Computed values

Calculations on cobalt as a solute on the (111) face of copper in No. 225 (cobalt coverage of one atom per 7.6 Å of step, on unreconstructed vicinal (332) with terraces of width 11.7 Å and close-packed B steps exposing triangular microfacets) with LDA on rescaled PBEsol geometries (remark: the same calculation in r2SCAN+rVV10 missed its lab check) yield an E_terrace − E_step (total energies at the most stable site of each kind, positive if the step is preferred) of 0.26 eV, a step energy change Δβ per unit length (Co moved from terrace to step) of -34 meV/Å, a log₁₀(θ_step/θ_terrace) for the most favorable step and terrace sites in the dilute Boltzmann limit at 25 °C of 4.3, a log₁₀(θ_step/θ_terrace) for the most favorable step and terrace sites in the dilute Boltzmann limit at 200 °C of 2.7 and a log₁₀(θ_step/θ_terrace) for the most favorable step and terrace sites in the dilute Boltzmann limit at 400 °C of 1.9.